r2SCAN+rVV10 run on I-42d CdSnP2(100) on F-43m CuI(100), fit 2 finished: work of separation = 1.01 J/m², interface dipole = -0.66 eV